H2* → 2 H* on MeCp-precovered Rh(211) (2.2 MeCp nm⁻²), 1.78 nm² surface supercell
functional: r²SCAN+rVV10//rev-vdW-DF2
remark: not checked against measurements; an adsorbed state may be short-lived; it may split as it lands; the slab's lower magnetic state isn't used
surface reaction energy ΔE, each adsorbate in its own cell: -0.67 eV

attack of HF(aq) that breaks the Si–N bond of Si(NH2)2(OH)-NHSiH3 (a cluster representing silicon nitride), with 1 more explicit water and 1 M etchant, adduct-forming associative path
functional: ωB97M-V/SMD//B3LYP-D4
remark: this method missed its lab check; probably overstates the barrier, as another protonated group would leave first; ωB97M-V's Si-N barriers are far below those from measured etch rates
Gibbs free energy of activation ΔG‡ at 25 °C for the greatest climb from the reactants or any previously reached minimum: 76.8 kJ/mol
log10 k (Eyring, per bond, k in s⁻¹, 25 °C, 1 M etchant): -0.7
log k2 (Eyring, per bond, k2 in M⁻¹ s⁻¹, 25 °C, infinite dilution): 9.1